- orthorhombic InSbS$_{3}$ (Pnma): r2SCAN+rVV10 (remark: without LO-TO splitting) highest zone-center phonon frequency 323 cm-1
- monoclinic Cr$_{2}$VS$_{4}$ (Cm): r²SCAN (remark: without LO-TO splitting) highest zone-center phonon frequency 375 cm-1
- orthorhombic Sc$_{3}$ZrN$_{4}$ (Cmmm): r²SCAN (remark: without LO-TO splitting) highest zone-center phonon frequency 631 cm-1
- tetragonal Ca$_{2}$SnO$_{4}$ (calcium orthostannate) (P4$_{2}$/ncm): r²SCAN (remark: has imaginary modes; without LO-TO splitting) highest zone-center phonon frequency 773 cm-1
- triclinic NaAgZr$_{2}$F$_{11}$ (P$\bar{1}$): r²SCAN (remark: without LO-TO splitting) highest zone-center phonon frequency 616 cm-1
- tetragonal B$_{2}$CS (I$\bar{4}$2d): r²SCAN (remark: without LO-TO splitting) highest zone-center phonon frequency 1012 cm-1
- tetragonal CeFeGe$_{3}$ (I4mm): r²SCAN (remark: without LO-TO splitting) highest zone-center phonon frequency 306 cm-1
- tetragonal ordered Sr$_{0.5}$Ca$_{0.5}$MnO$_{3}$ (I$\bar{4}$2m): r2SCAN+U (remark: has imaginary modes; without LO-TO splitting) highest zone-center phonon frequency 786 cm-1
- monoclinic NaBaScSi$_{2}$O$_{7}$ (P2$_{1}$/m): r²SCAN (remark: without LO-TO splitting) highest zone-center phonon frequency 1048 cm-1
- triclinic NiS$_{2}$F$_{2}$ (P$\bar{1}$): r2SCAN+rVV10 (remark: has imaginary modes; without LO-TO splitting) highest zone-center phonon frequency 676 cm-1
- LiAlMo2O8 (P-1): r²SCAN (remark: without LO-TO splitting) highest zone-center phonon frequency 1002 cm-1
- BaBi3Fe3TiO12 (R3): r2SCAN+U (remark: without LO-TO splitting) highest zone-center phonon frequency 758 cm-1
- Na2MnF5 (P21/c): r2SCAN+U (remark: without LO-TO splitting) highest zone-center phonon frequency 645 cm-1
- rhombohedral Cr$_{2}$(SO$_{4}$)$_{3}$ (chromium(III) sulfate) (R$\bar{3}$): r2SCAN+U (remark: without LO-TO splitting) highest zone-center phonon frequency 1264 cm-1
- monoclinic ordered ZnTe$_{0.5}$Se$_{0.5}$ (Cm): r2SCAN+rVV10 (remark: without LO-TO splitting) highest zone-center phonon frequency 215 cm-1
- orthorhombic K$_{2}$AgCaBr$_{5}$ (Cmc2$_{1}$): r2SCAN+rVV10 (remark: without LO-TO splitting) highest zone-center phonon frequency 224 cm-1